## 3C-SiC (#216), (100)-oriented surface, top layer C, then Si, from the bulk band edges
r²SCAN results
valence band maximum below the vacuum level: 5.84 eV
experiment: SiC (cubic, F-43m): ionisation energy 7 eV (photoemission threshold)

## hexagonal close-packed Al, Mo at infinite dilution
r²SCAN results
remark: it replaces Al
dissolution energy from the elemental solute: -0.74 eV
relaxation volume ΔV_rel: -5.5 Å³ per solute atom
strongest solute–vacancy binding energy among neighboring sites: -0.17 eV

## UMn2Ge2 (I4/mmm), (103) surface, ending in Mn over Ge
r²SCAN results
direction-averaged surface stress (tensile positive): 0.2 N/m

## ZnAlAsSe (#160), Se vacancy, in the growth limit that most favours this defect
r²SCAN with HSE06 band edges results
remark: further charges may be stable
defect formation energy at mid-gap: 2.36 eV

## Ca₂NiZn (#11), (001)-oriented surface, top layer Ca, then Zn
r²SCAN results
direction-averaged surface stress (tensile positive): 1.1 N/m

## heidornite (Na₂Ca₃B₅O₈(SO₄)₂(OH)₂Cl), Cl-on-O antisite, Wyckoff position 8f (0.22, 0.03, 0.39), at the chemical potential limit most favorable to the defect
r²SCAN with HSE06 band edges results
defect formation energy at mid-gap: 3.48 eV

## BaTaSe₃ (#194), (101̄0)-oriented surface, top layer Se, then Ba
r²SCAN+rVV10 results
WF: 3.23 eV

## GeSiS₄ (#82), S-on-Si antisite
r²SCAN with HSE06 band edges results
unpaired-electron count n_unp at a net charge of +2: 0.00
unpaired-electron count n_unp at a net charge of +1: 1
unpaired-electron count n_unp at a net charge of 0: 0.00
unpaired-electron count n_unp at a net charge of -1: 1
unpaired-electron count n_unp at a net charge of -2: 0.00